DFT results

the gas-phase dissociative electron attachment e⁻ + SiF3(NH3) → SiF2(NH3) + F⁻ by CCSD(T)//ωB97X-D3(BJ) (remark: not checked against measurements) → thermodynamic threshold (T = 0 K) 0.93 eV